Task: estimate the optB86b-vdW on r²SCAN geometries result for Na dissolved in Nb4N3 (space group I4/mmm, No. 139) (Δμi ≤ 0 and vacancy E_f ≥ 0 as the only bounds on the rich limits, no limits from other compounds) (remark: the same calculation in r2SCAN missed its lab check).
Answer: equilibrium Ea for Nb-vacancy-assisted diffusion from the ground-state site, Nb-rich 5.50 eV and equilibrium Ea for Nb-vacancy-assisted diffusion from the ground-state site, N-rich 3.49 eV

Task: estimate the RPBE on r²SCAN geometries result for dissolved Mo in NbSi2 (space group P6222) (rich limits set by the pure elements or spontaneous vacancies, ignoring other compounds) (remark: the same calculation in r2SCAN missed its lab check; this route is in doubt).
Answer: equilibrium Ea for Nb-vacancy-assisted diffusion from the ground-state site, Nb-rich 8.29 eV and equilibrium Ea for Nb-vacancy-assisted diffusion from the ground-state site, Si-rich 6.71 eV

Q: What does RPBE on r²SCAN geometries give for Ir dissolved in niobium nitride (space group P-6m2, No. 187) (Δμi ≤ 0 and vacancy E_f ≥ 0 as the only bounds on the rich limits, no limits from other compounds) (remark: the same calculation in r2SCAN missed its lab check)?
A: The equilibrium Ea for Nb-vacancy-assisted diffusion from the ground-state site, Nb-rich is 4.91 eV, the equilibrium Ea for N-vacancy-assisted diffusion from the ground-state site, Nb-rich is 6.14 eV, the equilibrium Ea for Nb-vacancy-assisted diffusion from the ground-state site, N-rich is 3.00 eV and the equilibrium Ea for N-vacancy-assisted diffusion from the ground-state site, N-rich is 11.86 eV.